Computed values

We ran transition-state theory on r2SCAN+rVV10 on the reaction Si-CH3 + CH3OH → Si-OCH3 + CH4 of one molecule with one Si-CH3 bond in organosilicate glass (SiCOH) with one methyl group to three Si (modelled as Si30C10O55H30) (at one 1.83 Å bond picked as typical, with the attacked Si bonded to O at 1.61, O at 1.63, O at 1.65 and C at 1.83 Å, and the leaving C to 3 H and 1 Si at angles of 110°, 111° and 112° to the bond) (remark: not checked against measurements; the glass is a bond-switching model; no tunnelling or back reaction) and found that its base-10 logarithm of the ZPE-inclusive rate prefactor in s⁻¹ at 25 °C is 12.4, its base-10 logarithm of the unimolecular rate constant in s⁻¹ for reaction of the pre-reactive complex at 400 °C is -4.2, its log₁₀ k_eff (effective rate per bond in s⁻¹, equilibrium with 1 bar gas, 400 °C) is -7.9, its base-10 logarithm of the ZPE-inclusive rate prefactor in s⁻¹ at 400 °C is 11.3, its base-10 logarithm of the unimolecular rate constant in s⁻¹ for reaction of the pre-reactive complex at 900 °C is 2.1 and its log₁₀ k_eff (effective rate per bond in s⁻¹, equilibrium with 1 bar gas, 900 °C) is -2.7.